## Sm(SeO4)(OH) in No. 2, (001) surface plane
r2SCAN+rVV10 results
remark: 4f levels left out
ionization energy: 8.33 eV

## Na2GaAlS4 in No. 121, (110) surface plane
DFT-r2SCAN results
ionization energy: 4.53 eV